Formula  Symmetry  Theory  Result  measured
Zr3CuP (zirconium copper phosphide)  Cmcm, orthorhombic  DFT-PBEsol  crystal density 6.445 g/cm3; mean nearest-neighbour distance 2.552 Å; a-axis lattice constant 3.681 Å; cell length b 10.85 Å; unit-cell parameter c 9.504 Å; avg. NN distance at the P site (6 neighbors) 2.516 Å  -
CePt2Zn3 intermetallic  P6/mmm, hexagonal  DFT-PBEsol  crystal density 11.75 g/cm3; mean nearest-neighbour distance 2.694 Å; a-axis lattice constant 5.263 Å; unit-cell parameter c 4.280 Å; avg. NN distance at the Pt site (12 neighbors) 2.832 Å  -
AlPSe  P21/m  r²SCAN+D3(BJ)  crystal density 3.035 g/cm3; mean nearest-neighbour distance 2.348 Å; a-axis lattice constant 6.409 Å; cell length b 3.579 Å; unit-cell parameter c 6.950 Å; angle β between the conventional lattice vectors a and c 110.0 degrees  -
W2NiPt intermetallic  Pmmm, orthorhombic  DFT (r2SCAN)  crystal density 18.00 g/cm3; mean nearest-neighbour distance 2.609 Å; a-axis lattice constant 2.682 Å; cell length b 3.993 Å; unit-cell parameter c 5.353 Å; avg. NN distance at the Ni site (12 neighbors) 2.707 Å  -
Ru4Zn3Sn intermetallic  I4/mmm, tetragonal  DFT (r2SCAN)  crystal density 10.54 g/cm3; mean nearest-neighbour distance 2.604 Å; a-axis lattice constant 4.324 Å; unit-cell parameter c 12.11 Å; avg. NN distance at the Ru site (14 neighbors) 2.815 Å  -
SbTeSe4  C2  r²SCAN+D3(BJ)  crystal density 5.818 g/cm3; mean nearest-neighbour distance 2.791 Å; a-axis lattice constant 13.46 Å; cell length b 7.762 Å; unit-cell parameter c 12.54 Å; angle β between the conventional lattice vectors a and c 100.1 degrees  -
BaPdBi2 intermetallic  Cmcm, orthorhombic  DFT-PBEsol  crystal density 9.129 g/cm3; mean nearest-neighbour distance 2.957 Å; a-axis lattice constant 4.975 Å; cell length b 19.01 Å; unit-cell parameter c 5.091 Å; avg. NN distance at the Pd site (5 neighbors) 2.772 Å  -
CoAu2Sn4 intermetallic  C2/m, monoclinic  DFT (r2SCAN)  crystal density 10.19 g/cm3; mean nearest-neighbour distance 2.636 Å; a-axis lattice constant 12.86 Å; cell length b 4.095 Å; unit-cell parameter c 6.701 Å; angle β between the conventional lattice vectors a and c 121.0 degrees  -
In2BNP2  Cm  DFT (r2SCAN)  crystal density 5.121 g/cm3; mean nearest-neighbour distance 1.936 Å; a-axis lattice constant 11.85 Å; cell length b 3.600 Å; unit-cell parameter c 5.295 Å; angle β between the conventional lattice vectors a and c 114.7 degrees  -
La4Zn4Mg3In intermetallic  Pm, monoclinic  DFT (r2SCAN)  crystal density 5.507 g/cm3; mean nearest-neighbour distance 2.867 Å; a-axis lattice constant 7.881 Å; cell length b 4.742 Å; unit-cell parameter c 8.134 Å; angle β between the conventional lattice vectors a and c 94.66 degrees  -
dithallium sulfide  C2/m, monoclinic  DFT (r2SCAN)  crystal density 8.025 g/cm3; mean nearest-neighbour distance 2.950 Å; a-axis lattice constant 14.35 Å; cell length b 3.812 Å; unit-cell parameter c 7.150 Å; angle β between the conventional lattice vectors a and c 111.1 degrees  Tl2S (carlinite, R-3): density 8.1 g/cm³
C1 N2 Ta3 W1  Imm2, orthorhombic  DFT (r2SCAN)  crystal density 15.49 g/cm3; mean nearest-neighbour distance 2.148 Å; a-axis lattice constant 4.380 Å; cell length b 4.386 Å; unit-cell parameter c 8.558 Å; avg. 1NN shell distance (Ta site) 2.194 Å  -
GaAlSb2  P63mc  r²SCAN+D3(BJ)  crystal density 5.114 g/cm3; mean nearest-neighbour distance 2.646 Å; a-axis lattice constant 4.257 Å; unit-cell parameter c 14.08 Å; avg. 1NN shell distance (Sb site) 2.652 Å  -
Sr2Rh4NiBi3 intermetallic  P-4m2, tetragonal  DFT-PBEsol  crystal density 9.795 g/cm3; mean nearest-neighbour distance 2.779 Å; a-axis lattice constant 4.361 Å; unit-cell parameter c 11.34 Å; avg. 1NN shell distance (Bi site) 2.659 Å  -
CuPtAgAl intermetallic  F-43m, cubic  DFT (r2SCAN)  crystal density 11.17 g/cm3; mean nearest-neighbour distance 2.669 Å; a-axis lattice constant 6.163 Å; avg. NN distance at the Cu site (8 neighbors) 2.669 Å  -
Hf1 Mo1 S2 Te2  P-6m2, hexagonal  r²SCAN+rVV10  crystal density 7.342 g/cm3; mean nearest-neighbour distance 2.680 Å; a-axis lattice constant 3.320 Å; unit-cell parameter c 14.07 Å; avg. NN distance at the Hf site (6 neighbors) 2.919 Å  -
Ti3HfC3 (titanium hafnium carbide)  Cmcm, orthorhombic  DFT (r2SCAN)  crystal density 7.012 g/cm3; mean nearest-neighbour distance 2.129 Å; a-axis lattice constant 8.901 Å; cell length b 8.820 Å; unit-cell parameter c 4.321 Å; avg. NN distance at the Hf site (3 neighbors) 2.226 Å  -
Hf3NbRu3Co  Amm2  DFT (r2SCAN)  crystal density 12.61 g/cm3; mean nearest-neighbour distance 2.743 Å; a-axis lattice constant 3.192 Å; cell length b 9.025 Å; unit-cell parameter c 9.057 Å; avg. 1NN shell distance (Hf site) 2.916 Å  -
PtIrNi2Al4 intermetallic  Pmm2, orthorhombic  DFT (r2SCAN)  crystal density 9.870 g/cm3; mean nearest-neighbour distance 2.495 Å; a-axis lattice constant 2.933 Å; cell length b 4.200 Å; unit-cell parameter c 8.368 Å; avg. NN distance at the Pt site (14 neighbors) 2.757 Å  -
C14H24Sn2  C2/m, monoclinic  HSE06+D3  crystal density 1.640 g/cm3; mean nearest-neighbour distance 1.145 Å; a-axis lattice constant 14.57 Å; cell length b 10.91 Å; unit-cell parameter c 5.743 Å; angle β between the conventional lattice vectors a and c 107.6 degrees  -
Fe1 O6 Sb2  P-31c, trigonal  DFT (r2SCAN)  crystal density 6.445 g/cm3; mean nearest-neighbour distance 2.012 Å; a-axis lattice constant 5.127 Å; unit-cell parameter c 8.951 Å  -
lutetium monosulfide  P63/mmc, hexagonal  DFT (r2SCAN)  crystal density 8.789 g/cm3; mean nearest-neighbour distance 2.663 Å; a-axis lattice constant 3.734 Å; unit-cell parameter c 12.96 Å; avg. NN distance at the S site (6 neighbors) 2.698 Å  -
Ni3PtCu3  R3m  DFT-PBEsol  crystal density 11.43 g/cm3; mean nearest-neighbour distance 2.487 Å; a-axis lattice constant 2.566 Å; unit-cell parameter c 42.95 Å; avg. NN distance at the Ni site (12 neighbors) 2.533 Å  -
Ba4N2HCl  R-3m  DFT (r2SCAN)  crystal density 4.932 g/cm3; mean nearest-neighbour distance 2.873 Å; a-axis lattice constant 4.055 Å; unit-cell parameter c 43.54 Å; avg. 1NN shell distance (Ba site) 2.860 Å  -